free-standing (010) slab of polar orthorhombic (Pca21) Hf0.5Zr0.5O2 with 6 cation layers, c as the polar axis, Hf and Zr alternating plane by plane, 2 O removed from each face of the 27 Å² slab cell with 2 F added for each one; r2SCAN+rVV10 (remark: not checked against measurements; it may have no barrier to the lower form; only metastable); cation layer 1 effective coordination number (layers numbered from the surface, mean of top and bottom): 6.7; cation layer 2 effective coordination number (layers numbered from the surface, mean of top and bottom): 6.4; cation layer 3 effective coordination number (layers numbered from the surface, mean of top and bottom): 6.6
a free-standing (011) film of 8 cation layers cut from monoclinic (P21/c) ZrO2, in-plane lattice relaxed, with areas as cut, bare; r2SCAN+rVV10 (remark: not checked against measurements); cation layer 1 effective coordination number (layers numbered from the surface, mean of top and bottom): 5.3; cation layer 2 effective coordination number (layers numbered from the surface, mean of top and bottom): 6.3; cation layer 3 effective coordination number (layers numbered from the surface, mean of top and bottom): 6.8; cation layer 4 effective coordination number (layers numbered from the surface, mean of top and bottom): 6.8
free-standing (001) slab of polar orthorhombic (Pca21) HfO2 with 6 cation layers, polar axis [001], 2 NH3 added to each side of the 26 Å² surface cell, positive and negative refer to the as-cut polarization; r2SCAN+rVV10 (remark: not checked against measurements; the film left that phase as it relaxed, and what it became depends on the search); cation layer 1 effective coordination number (layers numbered from the +P face): 6.6; cation layer 2 effective coordination number (layers numbered from the +P face): 6.8; cation layer 3 effective coordination number (layers numbered from the +P face): 6.8; cation layer 4 effective coordination number (layers numbered from the +P face): 6.8; cation layer 5 effective coordination number (layers numbered from the +P face): 6.8; cation layer 6 effective coordination number (layers numbered from the +P face): 6.6
free-standing fluorite (Fm-3m) CeO2(111) slab with 2 cation layers, before adsorption; r2SCAN+rVV10 (remark: not checked against measurements); cation layer 1 effective coordination number (layers numbered from the surface, mean of top and bottom): 7.0
a free-standing (110) film of 10 cation layers cut from anatase (I41/amd) TiO2, bare; r2SCAN+rVV10 (remark: not checked against measurements); cation layer 1 effective coordination number (layers numbered from the surface, mean of top and bottom): 4.0; cation layer 2 effective coordination number (layers numbered from the surface, mean of top and bottom): 5.4; cation layer 3 effective coordination number (layers numbered from the surface, mean of top and bottom): 5.8; cation layer 4 effective coordination number (layers numbered from the surface, mean of top and bottom): 5.9; cation layer 5 effective coordination number (layers numbered from the surface, mean of top and bottom): 5.9
β-Ga2O3(010) slab in vacuum (10 cation layers, bulk space group C2/m), reference cell for hkl: 12.2 × 3.0 × 5.8 Å, adsorbate loading per face: 2 NH3 per 69 Å²; r2SCAN+rVV10 (remark: not checked against measurements); cation layer 1 effective coordination number (layers numbered from the surface, mean of top and bottom): 4.1; cation layer 2 effective coordination number (layers numbered from the surface, mean of top and bottom): 4.6; cation layer 3 effective coordination number (layers numbered from the surface, mean of top and bottom): 4.8; cation layer 4 effective coordination number (layers numbered from the surface, mean of top and bottom): 4.9; cation layer 5 effective coordination number (layers numbered from the surface, mean of top and bottom): 4.9
12-cation-layer free-standing (11-20) slab of hexagonal wurtzite AlN (P63mc), before adsorption; r2SCAN+rVV10 (remark: not checked against measurements); cation layer 1 effective coordination number (layers numbered from the surface, mean of top and bottom): 3.0; cation layer 2 effective coordination number (layers numbered from the surface, mean of top and bottom): 4.0; cation layer 3 effective coordination number (layers numbered from the surface, mean of top and bottom): 4.0; cation layer 4 effective coordination number (layers numbered from the surface, mean of top and bottom): 4.0; cation layer 5 effective coordination number (layers numbered from the surface, mean of top and bottom): 4.0; cation layer 6 effective coordination number (layers numbered from the surface, mean of top and bottom): 4.0
10-cation-layer free-standing (11-20) slab of hexagonal wurtzite ZnO (P63mc), surface loading of 3 H2O for every 29 Å² of each face; r2SCAN+rVV10 (remark: not checked against measurements); cation layer 1 effective coordination number (layers numbered from the surface, mean of top and bottom): 3.9; cation layer 2 effective coordination number (layers numbered from the surface, mean of top and bottom): 4.0; cation layer 3 effective coordination number (layers numbered from the surface, mean of top and bottom): 4.0; cation layer 4 effective coordination number (layers numbered from the surface, mean of top and bottom): 4.0; cation layer 5 effective coordination number (layers numbered from the surface, mean of top and bottom): 4.0
unsupported (100) nanosheet of 4 cation layers taken from the Pbcn polymorph of SnO2 (isostructural with α-PbO2), 4.7 x 5.7 x 5.2 Å reference cell for hkl, uncovered surfaces; r2SCAN+rVV10 (remark: not checked against measurements); cation layer 1 effective coordination number (layers numbered from the surface, mean of top and bottom): 4.9; cation layer 2 effective coordination number (layers numbered from the surface, mean of top and bottom): 6.0